formula & space group & case & theory & remark & result \\
\hline
tungsten titanium carbide (WTiC₂) & R3̄m & (101̄0) surface, d_slab = 5.2 Å & DFT (LDA) & - & work function 4.63 eV \\
cubic perovskite strontium titanium oxide & - & Pb on the Sr site, 1 of 7 replaced & AM05 & doubtful: it includes the strain energy of another functional's geometry & substitution energy 4.32 eV \\
(112̄0)-oriented rhombohedral lanthanum aluminum oxide surface & R3̄c & d_slab = 8.1 Å & DFT-PBE & - & mean distance to the nearest neighbour 1.975 Å; distance between the film's outermost nuclei 7.404 Å; shortest distance between two atoms 1.831 Å \\
(010)-oriented ordered AlP₀.₂₅As₀.₇₅ surface & Cm & d_slab = 7.9 Å & PBE0@PBE & - & calculated smallest direct gap 3.149 eV \\
FeSi-type cobalt monosilicide & - & Ge on the Si site, 1 of 16 replaced & rSCAN & doubtful: it includes the strain energy of another functional's geometry & substitution energy 1.01 eV \\
HgPSe₃ & C2/c & - & r2SCAN+D3(BJ) & - & mean spacing of the layers 6.774 Å \\
ordered In₀.₅Al₀.₅As₀.₇₅P₀.₂₅ & Fmm2 & Hg on the In site, x_Hg = 25% & DFT-r2SCAN & - & lattice constant a 8.075 Å; lattice constant b 8.218 Å; lattice constant c 11.94 Å; mean distance from the doped site to its 4 nearest neighbours 2.617 Å; change in volume per atom -0.243 % \\
silver lead oxide (Ag₅Pb₂O₆) & P3̄1m & neutral vacancy on the Pb sublattice, 26-atom supercell & DFT-PBEsol & doubtful & density of states within about 0.4 eV of the Fermi level 0.432 states/eV per atom \\